| compound | space group | method | number of electrons in occupied 4p states per Se atom | Se 4p-band center vs. VBM (occupied states) [eV] | number of electrons in occupied 3p states per S atom | S 3p-band center vs. VBM (occupied states) [eV] |
|---|---|---|---|---|---|---|
| Gd4N2SeS2 | No. 12 | r²SCAN | 4.6 | -2.62 | 4.8 | -2.31 |